Simulation summary

- Co solute at the Σ7(321)[-111] STGB of fcc Rh, 1 solute atom per 0.81 nm²: RPBE (remark: the same calculation in r2SCAN missed its lab check) min E<sub>seg</sub> vs. substitutional solute in bulk Rh (E<sub>seg</sub> < 0: segregation favored) -0.23 eV